DFT results

IrO4P (Cmcm)
functional: r2SCAN+rVV10
magnetic moment per atom: 0.00 μ_B/atom

CaCuI (P-3m1)
functional: r2SCAN meta-GGA
atomic volume: 30.1 Å³/atom